Simulation summary

According to r2SCAN molecular dynamics, the recoil ejection of O from the surface of rearranged form of fluorinated β-Ga2O3(010), with terminal F and bridging F (one trajectory with 9.664 eV imparted along the outward normal to O lying 1.75 Å below the uppermost atom and held to the surface by 3 O-Ga bonds, 1.37 nm² surface cell at 0 K) has a kinetic energy of the O along the normal (at 5.08 fs) of 8.65 eV, a kinetic energy of the O along the normal (at 10.68 fs) of 6.29 eV, a kinetic energy of the O along the normal (at 16.34 fs) of 3.78 eV, a kinetic energy of the O along the normal (at 25.75 fs) of 1.91 eV, a kinetic energy of the O along the normal (at 38.05 fs) of 1.08 eV and a kinetic energy of the O along the normal (at 53.85 fs) of 0.64 eV.
At the r2SCAN ΔSCF on r2SCAN+rVV10 geometries level, a C atom (bonded to 2 H, O and C; one of 3 alike) of intact adsorbed Al(OEt)3 on (101) surface of α-cristobalite SiO2 with a single-silanol density of 4.9 nm⁻² (surface coverage 0.61 nm⁻²) (remark: not checked against measurements) shows a core-level C 1s binding-energy shift (relative to C bonded to 2 H, O and C in gaseous Al(OEt)3) of -0.33 eV, an initial-state part of the C 1s shift (relative to C bonded to 2 H, O and C in gaseous Al(OEt)3) of 0.19 eV and a final-state (screening) part of the C 1s shift (relative to C bonded to 2 H, O and C in gaseous Al(OEt)3) of -0.52 eV.
At the r2SCAN+rVV10 level, the ligand transfer F* + Hacac → acac* + HF, which hands acac to a top In atom (originally bonded to 3 O and 3 F) on fluorinated bixbyite In2O3(111), with 3.4 F per nm² (1.78 nm² cell) (remark: this method missed its lab check on barriers; a barrierless path may exist; no saddle was found; the barrier may be largely the molecule's release from another site; the ligand ends on another atom; the reagent may bind far more strongly at the surface's O) shows an activation barrier (from the adsorbed state) of 0.73 eV.
According to r2SCAN, a free-standing 3.11 nm thick (111) film of Ir [Fm-3m] (14 atomic layers, with 7.8 N atoms/nm² adsorbed in an ordered layer on the top face, 300 K, current along [1-21]) (remark: not checked against measurements; the adsorbed layer is unstable against desorbing as molecules) has a ballistic conductance per width of 60.2 G₀/nm, a ballistic conductance per cross-sectional area of 1.50 ×10¹⁵ S/m², a ratio to the bulk's ballistic conductance per area of 0.753, a ratio to the bulk's conductivity (at the same constant relaxation time) of 0.584 and a ratio to the clean film's ballistic conductance (along the same crystal direction) of 0.884.
According to HSE06 at r2SCAN's lattice, the Al–C complex (Al_{Si}–C_{i}) in 4H-carborundum [P63mc] (4H polytype, charge +3, Cs symmetry, local vibrational mode: the 2nd highest of 7 found about its light atoms, mostly of atoms other than the defect's C and Al) (remark: further local modes may be missing) has a harmonic wavenumber of 1144 cm-1.
At the r2SCAN+rVV10//rev-vdW-DF2 level, C2H5(ads) on (CH3)3CN-precovered Mo(110) with a (CH3)3CN areal density of 2.9 × 10^14 cm⁻² (supercell area of 1.75 nm²) (remark: the same calculation in rev-vdW-DF2 missed its lab check on clean surfaces; the clean surface's cell may differ in width) shows a change in adsorption energy from the clean surface (positive if weaker) of 0.30 eV.
According to r2SCAN, heavily zinc-doped InAlP2 (P-4m2) with 12.5% indium-site substitution (1.4×10²¹ cm⁻³) (chemically ordered alloy, periodic neutral impurities, r2SCAN lattice of the undoped host, spin-orbit coupling neglected) (remark: not checked against measurements) has a Fermi level below the valence band edge of 0.276 eV and a Fermi level below the conduction band edge of 2.197 eV.
According to PBEsol on HSE06 geometries, the Sn–Ti complex (SnHf–TiHf) in monoclinic hafnium(IV) oxide [P21/c] (charge -1, spin 1/2, about C1 symmetry, nucleus: Ti with 7 O at 2.02 to 2.28 Å, part of the defect and with the most spin) (remark: transition-metal guests' couplings missed their lab check; much of the isotropic part may be the PAW potential's error; the orbital term is left out, and may be large) has an isotropic ⁴⁷Ti hyperfine coupling a of 30.3 MHz.
At the optB88-vdW//rev-vdW-DF2 level, the reaction RuH2(PF3)4(g) + AlH(CH3)2(g) → RuAl(s) + 4 PF3(g) + 1/2 H2(g) + 2 CH4(g) (remark: this method missed its lab check, putting depositions too far uphill) shows an electronic reaction energy of -0.81 eV, a reaction free energy with each gas at 1 bar (200 °C) of -3.79 eV, a reaction free energy with each gas at 1 bar (300 °C) of -4.39 eV and a reaction free energy with each gas at 1 bar (400 °C) of -4.97 eV.
At the LAK on r2SCAN geometries level, an O atom (bonded to 3 Ga; 2.90 Å from the defect) at an O vacancy (charge +2; the missing O was bonded to 3 Ga; nearest metals Ga at 1.9 Å, Ga at 2.6 Å, Ga at 2.8 Å, Ga at 3.0 Å and Ga at 3.0 Å) in amorphous Ga-Zn oxide (Ga:Zn = 5:1) (remark: such values missed their lab check; a learned potential made the glass; includes a lasting rearrangement of the glass) shows a quadrupole coupling C_Q of ¹⁷O of 5.43 MHz.
According to r2SCAN, interstitial H in amorphous In-Sn-Zn oxide (In:Sn:Zn = 1:1:1) (charge -1, with H bonded to Zn at 1.71 Å, Zn at 1.76 Å, Sn at 2.34 Å, and 2.31 Å from the nearest O) (remark: a learned potential made the glass; this method's wavenumbers just missed their lab check) has a highest harmonic wavenumber of H of 1276 cm-1 and a Bader charge of H of -0.44 e.
At the r2SCAN+rVV10 level, an MFM capacitor at V = 0 (film: Pca21 Hf0.5Zr0.5O2 (001), both electrodes: W (110)) (8 cation planes thick, ordered alloy, bcc W strained to fit the film, abrupt single-domain model, polarization counted from cubic fluorite, with Ta in place of the metal of the electrode's first plane at its top interface, polarized toward the top interface, at the interface that the polarization points away from) (remark: not checked against measurements) shows a distance from the film's outermost cations to the electrode's first plane of 2.79 Å, a buckling of the electrode's first plane of 0.25 Å, a Bader charge of the nearer half of the electrode of 3.12 e/nm², a mean Bader charge of the film's outermost O of -1.26 e and a greatest height of the film's O beyond its outermost cations of 1.47 Å.
According to LAK on r2SCAN geometries, an O atom (bonded to 4 Zn at 1.92 to 1.98 Å) in amorphous In-Zn oxide (In:Zn = 1:5) (defect-free, quenched sample 3) (remark: such values missed their lab check; a learned potential made the glass; the sign means little, as η is near 1) has a quadrupole coupling C_Q of ¹⁷O of -2.14 MHz.
At the r2SCAN+rVV10 level, the etch step (*Si)2(*SiH)SiH + F2(g) → (*Si)(*SiH)SiHF + *SiF (F2 breaking the Si-Si back bond; doped with P; P in place of a subsurface Si, two bonds from the site) on Si(100)-(2×1):H with one H per dimer atom (cell area 1.18 nm²) (remark: not checked against measurements; a state is metallic, and so sensitive to the k-mesh; for very heavy doping, and the dopant's effect is uncertain by about 0.1 eV) shows a reaction energy (from the separated reactants to the product) of -6.86 eV.
According to optB88-vdW//rev-vdW-DF2, the surface step MoBr4* + SiCl3* → MoBr3* + SiBrCl3* at Si-terminated MoSi2(10-11) in its hexagonal phase (remark: the same calculation in rev-vdW-DF2 missed its lab check; the surface itself rearranges) has an activation barrier from the separately adsorbed reactants of 1.71 eV.
At the LAK on r2SCAN geometries level, an In atom (bonded to 6 O at 2.07 to 2.39 Å) (the lower in coupling of 2 such) in amorphous In-Zn oxide (In:Zn = 5:1) (defect-free, quenched sample 3) (remark: such values missed their lab check, which had only other elements; a learned potential made the glass) shows a quadrupole coupling C_Q of ¹¹⁵In of -294 MHz.